{"compound": "tetragonal TiTaN2", "space_group": "I41/amd", "system": "H interstitial, most stable site, H next to 2 Ta and 2 Ti and 4 N, H taken from H2 gas", "method": "RPBE on rescaled r2SCAN geometries", "remark": "not checked against measurements; the real crystal is probably full of vacancies, unlike this ideal one", "heat of solution without zero-point correction [eV]": 2.28, "solution energy including r2SCAN zero-point energy [eV]": 2.43}
{"compound": "TiSi2", "space_group": "Cmcm", "system": "Co on Si's site, the lowest of the inequivalent sites", "method": "r²SCAN", "remark": "not checked against measurements", "heat of solution of cobalt (references: bulk Co and bulk Si) [eV]": 0.03}
{"compound": "hexagonal WC (tungsten carbide)", "space_group": "P-6m2", "system": "In dopant on a W site", "method": "PBEsol on r2SCAN geometries", "remark": "not checked against measurements", "heat of solution of indium (references: bulk In and bulk W) [eV]": 5.95}
{"compound": "interstitial Nb atom in amorphous hydrogenated silicon nitride, a-SiN:H, containing 20 at.% H", "system": "charge 0, mean over cells' lowest sites", "method": "DD-PBE0 on r2SCAN geometries", "remark": "not checked against measurements; the glass is a bond-switching model", "solution energy (atomic Nb reference) [eV]": -4.92}
{"compound": "Mo3Si", "space_group": "Pm-3n", "system": "Br trapped at a vacancy of Mo, Br next to 6 Mo and 3 Si, including the vacancy's formation, Br taken from Br2 gas, removed Mo referred to the pure element", "method": "r2SCAN+rVV10 on rescaled r2SCAN geometries", "remark": "not checked against measurements", "heat of solution without zero-point correction [eV]": 4.87, "solution energy including r2SCAN zero-point energy [eV]": 4.89}
{"compound": "hexagonal TaN (tantalum mononitride)", "space_group": "P-62m", "system": "Re dopant on a Ta site, the lowest of the inequivalent sites, rich limits set by the pure elements or spontaneous vacancies, ignoring other compounds", "method": "r²SCAN", "remark": "not checked against measurements; may not be converged with the cell's size", "solution energy of Re under Ta-rich conditions, relative to bulk Re [eV]": 3.33, "solution energy of Re under N-rich conditions, relative to bulk Re [eV]": 0.63}
{"compound": "hexagonal TaB2 (tantalum diboride)", "space_group": "P6/mmm", "system": "Re dopant on a Ta site", "method": "r²SCAN", "remark": "not checked against measurements; the ideal crystal is unstable in this method", "heat of solution of rhenium (references: bulk Re and bulk Ta) [eV]": 2.68}
{"compound": "orthorhombic Mo2C (dimolybdenum carbide)", "space_group": "Pbcn", "system": "Au dopant on a C site, rich limits set by the pure elements or spontaneous vacancies, ignoring other compounds", "method": "PBEsol on r2SCAN geometries", "remark": "not checked against measurements", "solution energy of Au under Mo-rich conditions, relative to bulk Au [eV]": 6.30, "solution energy of Au under C-rich conditions, relative to bulk Au [eV]": 6.91}
{"compound": "MoSi2", "space_group": "I4/mmm", "system": "F trapped at a vacancy of Mo, F next to 1 Si, including the vacancy's formation, F taken from HF with release of H2, removed Mo referred to the pure element", "method": "r²SCAN", "remark": "not checked against measurements; vacancy energies converge slowly with the cell's size in this crystal", "heat of solution without zero-point correction [eV]": 4.87, "E_sol (with ZPE) [eV]": 4.82}
{"compound": "hexagonal Re (rhenium)", "space_group": "P63/mmc", "system": "substitutional Ge atom", "method": "PBEsol on r2SCAN geometries", "remark": "not checked against measurements", "dissolution energy of Ge, referenced to bulk Ge [eV]": 0.52}
{"compound": "NiAl", "space_group": "Pm-3m", "system": "Ir on Al's site", "method": "optB86b-vdW on r2SCAN geometries", "remark": "not checked against measurements", "heat of solution of iridium (references: bulk Ir and bulk Al) [eV]": 1.42}
{"compound": "an extra Sn atom in amorphous Ti47N33O20", "system": "relaxed from the largest voids, mean over sites", "method": "RPBE on r2SCAN geometries", "remark": "not checked against measurements; a learned potential made the glass", "dissolution energy relative to bulk Sn [eV]": 2.14}
{"compound": "hexagonal Os (osmium)", "space_group": "P63/mmc", "system": "substitutional Pd atom", "method": "r²SCAN", "remark": "not checked against measurements", "dissolution energy of Pd, referenced to bulk Pd [eV]": 1.04}
{"compound": "orthorhombic RhSi (rhodium silicide)", "space_group": "Pnma", "system": "Ta dopant on a Rh site", "method": "optB86b-vdW on r2SCAN geometries", "remark": "not checked against measurements; may not be converged with the cell's size", "heat of solution of tantalum (references: bulk Ta and bulk Rh) [eV]": 1.90}
{"compound": "W", "space_group": "Pm-3n", "system": "interstitial B, most stable site, B next to 7 W, B taken from B2H6 with release of H2", "method": "PBEsol on rescaled r2SCAN geometries", "remark": "the same calculation in r2SCAN missed its lab check on heats of solution", "heat of solution without zero-point correction [eV]": 1.86, "solution energy including r2SCAN zero-point energy [eV]": 1.55}
{"compound": "amorphous SiOₓ (x = 1.75) containing one interstitial Rh atom", "system": "charge +1, Fermi level at mid-gap, mean over cells' lowest sites", "method": "PBEsol on r2SCAN geometries", "remark": "not checked against measurements; the glass is a bond-switching model", "dissolution energy relative to bulk Rh [eV]": 2.77, "solution energy (atomic Rh reference) [eV]": -3.90}
{"compound": "interstitial Hf in amorphous Ni50Zr50", "system": "relaxed from the largest voids, mean over sites", "method": "r²SCAN", "remark": "not checked against measurements; a learned potential made the glass", "dissolution energy relative to bulk Hf [eV]": 0.27}
{"compound": "orthorhombic ZrSi2 (zirconium disilicide)", "space_group": "Cmcm", "system": "V_Zr–C complex, C next to 3 Si and 1 Zr, including the vacancy's formation, C taken from diamond, removed Zr referred to the pure element", "method": "r²SCAN", "remark": "not checked against measurements", "heat of solution without zero-point correction [eV]": 5.11}
{"compound": "interstitial P in amorphous Zr41Si11N48", "system": "relaxed from the largest voids, mean over sites", "method": "r²SCAN", "remark": "not checked against measurements; a learned potential made the glass", "dissolution energy relative to bulk P [eV]": -0.38}
{"compound": "hexagonal Pd2Si (palladium silicide)", "space_group": "P-62m", "system": "Au dopant on a Pd site, the lowest of the inequivalent sites", "method": "r²SCAN", "remark": "not checked against measurements", "heat of solution of gold (references: bulk Au and bulk Pd) [eV]": 0.96}
{"compound": "Nb4N3", "space_group": "I4/mmm", "system": "interstitial F, most stable site, F taken from HF with release of H2", "method": "r2SCAN+rVV10 on rescaled r2SCAN geometries", "remark": "not checked against measurements; the lowest interstitial has a host atom off its site, which may take a high barrier to reach", "heat of solution without zero-point correction [eV]": 1.63, "solution energy including r2SCAN zero-point energy [eV]": 1.56}
{"compound": "interstitial Co in amorphous LaAlO3", "system": "charge +1, Fermi level at mid-gap, mean over cells' lowest sites", "method": "r2SCAN+rVV10 on r2SCAN geometries", "remark": "not checked against measurements; a learned potential made the glass", "dissolution energy relative to bulk Co [eV]": 1.20, "solution energy (atomic Co reference) [eV]": -3.70}
{"compound": "interstitial Ge in amorphous Ni55W45", "system": "relaxed from the largest voids, mean over sites", "method": "r²SCAN", "remark": "not checked against measurements; a learned potential made the glass", "dissolution energy relative to bulk Ge [eV]": -0.17}
{"compound": "hexagonal Ti3SiC2 (titanium silicocarbide)", "space_group": "P63/mmc", "system": "Au dopant on a Ti site, the lowest of the inequivalent sites", "method": "r²SCAN", "remark": "not checked against measurements", "heat of solution of gold (references: bulk Au and bulk Ti) [eV]": 4.44}